At the r2SCAN+U level, NaTiCl5 in P1 (no spin) shows an E$_f$ of -1.8 eV atom⁻¹.
According to r2SCAN+U+rVV10, KCoVO4 in R-3 has an E$_f$ of -2.1 eV atom⁻¹.
At the DFT (r2SCAN) level, NiBe5B in P4/mmm shows an elastic shear modulus of 132 GPa and a Young's modulus (Y) of 309 GPa.
At the DFT-PBE level, K2Au2TeS in P-62m shows an E$_f$ of -0.7 eV atom⁻¹.
According to DFT-PBEsol, Sm3Tl5 in Cmcm has an average volume per atom of 27 A^3/atom.
According to r2SCAN+rVV10, FeAlBr$_6$ in R3, #146 has an E$_f$ of -1.0 eV atom⁻¹.
According to DFT (r2SCAN), LiHfIrSn in P4mm, #99 has a crystal density of 11.21 g/cm³, an E$_{compound}$ − E$_{competing}$ phases of 404 meV/atom, a cohesive energy of 4.99 eV atom⁻¹ and a total DOS at the Fermi energy of 0.46 per eV per atom.
According to DFT (r2SCAN), SrTcO3 in Pnma has an E$_f$ of -2.4 eV atom⁻¹.
According to DFT (r2SCAN), KRu(PO$_4$)$_2$ in C2/m, #12 has an elastic shear modulus of 25.9 GPa and a Young's modulus (Y) of 64 GPa.
At the DFT-PBE level, Sc4Rh7P6 in Im-3m shows a theoretical bandgap of 0.0 eV.
According to DFT (r2SCAN), Na3NiO3 in Cc has a net spin moment of 0.0 μB/atom.
At the DFT (r2SCAN) level, MAX-phase Nb$_2$GaC shows an average volume per atom of 14 A^3/atom.
At the DFT (r2SCAN) level, ordered Mg$_{2.5}$Cd$_{0.5}$Bi$_2$ in R3m, #160 shows a net spin moment of 0.0 μB/atom.
According to DFT-PBE, Cs$_4$PbMnSe$_4$ in I$\bar{4}$, #82 has an E$_f$ of -0.9 eV atom⁻¹.
At the DFT-PBE level, La$_3$Sb$_2$Te$_3$ in P6$_3$/mcm, #193 shows an E$_f$ of -1.3 eV atom⁻¹.
According to hybrid DFT (HSE06), Zn2GeS4 in I-42m has a theoretical bandgap of 3.6 eV.
According to DFT (r2SCAN), Li$_2$Cu$_2$O$_3$ in Immm, #71 has a highest magnetic moment on any atom of 0.57 μ_B and a magnetisation μ$_{0M}$ of 0.00 T.
At the r2SCAN+rVV10 level, Ga$_2$Si$_4$O$_{11}$ in P$\bar{1}$, #2 shows an average volume per atom of 13 A^3/atom.
According to r2SCAN+rVV10, RbCuGe$_2$S$_5$ in P222$_1$, #17 has a crystal density of 3.83 g/cm³, an E$_{compound}$ − E$_{competing}$ phases of 49 meV/atom and a cohesive energy of 3.78 eV atom⁻¹.
At the DFT-PBE level, cubic perovskite EuPdH$_3$ shows an elastic shear modulus of 37 GPa and a Young's modulus (Y) of 98 GPa.
At the DFT (r2SCAN) level, Ti$_3$V$_2$Sn$_3$ in P6$_3$/mcm, #193 shows a net spin moment of 0.0 μB/atom.
At the PBEsol+DMFT at 600 K, paramagnetic level, CsSmMnSe$_3$ in Cmcm, #63 (remark: 4f moments left out; 4f levels left out) shows a maximum instantaneous local moment along a single axis (DMFT) of 4.74 μ_B, a DMFT long-time local moment along one axis in the paramagnetic state, maximum over sites of 4.7 μ_B and a paramagnetic bandgap E$_g$ calculated with DMFT of 2.4 eV.
At the r2SCAN+U level, CaFe2O4 in P21 shows a crystal density of 3.68 g/cm³ and an E$_{compound}$ − E$_{competing}$ phases of 54 meV/atom. As measured, CaFe2O4 (Pnma) has a density of 4.81 g/cm³.
At the DFT (r2SCAN) level, TlMn2F6 in Fm-3m shows an average volume per atom of 15 A^3/atom.
At the r2SCAN+U level, KFeAs$_2$O$_7$ in P2$_1$, #4 shows a crystal density of 3.86 g/cm³ and an E$_{compound}$ − E$_{competing}$ phases of 19 meV/atom. In the lab, KFeAs2O7 (P-1) shows a density of 3.799 g/cm³ (single crystal, calculated from X-ray cell, X-ray diffraction).
According to r2SCAN+rVV10, Ca$_2$AgBi in P2$_1$/m, #11 has an E$_f$ of -0.7 eV atom⁻¹.
According to DFT (r2SCAN), KFeF$_4$ in R$\bar{3}$m, #166 has a highest magnetic moment on any atom of 4.00 μ_B, a magnetisation μ$_{0M}$ of 0.21 T and a ferromagnetic stabilization energy relative to the lowest competing magnetic order of -115.5 meV per magnetic atom.
According to r2SCAN with spin-orbit coupling, Mg$_2$AsN$_3$ in Cc, #9 has a VB-edge spin splitting Δ$_v$ from r2SCAN of 0.000 meV, an α$_R$ (VBM, r2SCAN) of 0.01 eV Å, a r2SCAN spin splitting at the conduction band minimum of 0.000 meV, a r2SCAN Rashba coefficient α$_R$ at the CBM of 0.03 eV Å and a valley splitting Δ$_v$ of the valence band edge at the r²SCAN level of 0.000 meV.
At the DFT-PBE level, CaMn$_2$TiO$_6$ in R3, #146 shows an average volume per atom of 11 A^3/atom.
According to r2SCAN+U+rVV10, Mn$_2$CrBrCl$_5$ in Cm, #8 has an average volume per atom of 24 A^3/atom.
At the DFT-PBE level, Mn$_3$Fe in P6$_3$/mmc, #194 shows a compression modulus of 249 GPa.
At the r2SCAN+rVV10 level, Hg$_4$OF$_2$ in Cc, #9 shows an E$_f$ of -0.9 eV atom⁻¹.